With PBEsol, we obtain for the (01-12) surface of W7Mo in R-3m an E_surf of 3.51 J m-2.